DFT results

We ran r2SCAN on an intermetallic Hf2PdAl3(11-20) slab in P63/mmc, #194 and found that its surface energy σ is 1.87 J m⁻².
We ran r2SCAN on a Rb(O2)3(20-1) slab in C2/c, #15 and found that its surface energy σ is 0.14 J m⁻².
We ran r2SCAN on the (10-11) surface of Ti2VMo2 in R-3m and found that its surface energy σ is 2.56 J m⁻².
We ran r2SCAN on an intermetallic MnPd2(210) slab in Pnma, #62 and found that its surface energy σ is 1.53 J m⁻².
We ran PBEsol on a B35 CoSn(10-13) slab (spin polarization neglected) and found that its surface energy σ is 1.60 J m⁻².
When an intermetallic TaPt2Be(101) slab in P4/mmm, #123 is calculated with r2SCAN, the surface energy σ is 2.33 J m⁻².
When the (11-1) surface of NiWO4 in P2/c is calculated with r2SCAN+U+rVV10, the surface energy σ is 1.14 J m⁻².
When the (110) face of niobium gallium silicide NbGaSi in Fdd2, #43 is calculated with r2SCAN, the surface energy σ is 1.80 J m⁻².
We ran r2SCAN+rVV10 on the (021) face of copper tin antimonide CuSn2Sb3 in Cc, #9 and found that its surface energy σ is 0.67 J m⁻².
We ran r2SCAN on the (201) surface of AgHgSe in C2/m and found that its surface energy σ is 0.17 J m⁻².
When an orthorhombic heptachromium tricarbide(110) slab (spin polarization neglected) is calculated with PBEsol, the surface energy σ is 3.50 J m⁻².
When a BaSrLaBiO6(112) slab in P-1, #2 is calculated with r2SCAN, the surface energy σ is 0.97 J m⁻².
When a WC-type hafnium monosulfide(10-11) slab is calculated with r2SCAN, the surface energy σ is 1.76 J m⁻².
We ran r2SCAN on the (311) surface of spinel CdGa2O4 in Fd-3m (remark: may be polar) and found that its surface energy σ is 1.33 J m⁻².
When an AgInTeSe(010) slab in Cc, #9 is calculated with r2SCAN+rVV10, the surface energy σ is 0.40 J m⁻².
We ran r2SCAN on an intermetallic Ca2Pd3(001) slab in Immm, #71 and found that its surface energy σ is 0.92 J m⁻².